| Crystal | Space group | Case | Functional | Substitution energy E_sub [eV] |
|---|---|---|---|---|
| YScInN3 | Pmmn | Sn substituting for In, 1 in 8 | MACE-MPA-0 (machine-learned potential) | 0.46 |